Computed values

Q: What does r²SCAN+U give for BaCr2RuO6 (Pnma) (remark: the magnetic order is undecided)?
A: The highest magnetic moment on any atom is 2.39 μB, the saturation magnetic polarisation J_s is 0.00 T and the energy of the lowest non-ferromagnetic order relative to the ferromagnetic state is -37 meV per magnetic atom.

Task: estimate the r2SCAN meta-GGA result for cubic Mn2Ti4C (Fd-3m, cubic).
Answer: highest magnetic moment on any atom 2.94 μB, saturation magnetic polarisation J_s 0.28 T, absolute DOS spin polarization at E_F 13 % and energy of the lowest non-ferromagnetic order relative to the ferromagnetic state 97 meV per magnetic atom